alpha-Al2O3 (R-3c), nitrogen–carbon defect pair (N_O–C_O), charge +1, spin 1, about C1 symmetry, nucleus: Al with 4 O at 1.75 to 2.18 Å, 1 N at 1.90 Å and 1 C at 2.02 Å, 2.02 Å from the atom with the most spin by HSE06 (remark: the ground state is unsure; the isotropic part lacks core polarization) → isotropic component of the aluminum-27 hyperfine interaction -20.9 MHz, ²⁷Al anisotropic hyperfine constant b (A∥ = a + 2b) 4.06 MHz